First-principles data

PBE gives a (1 0 0)-oriented C49 TiSi2 surface (8.9 Å thick layer) a surface formation energy of 1.96 J m-2. PBE predicts that RuPt3Ni2 in C2/m, monoclinic (remark: doubtful: it includes the strain energy of another functional's geometry) has an E_f of 0.03 eV atom⁻¹.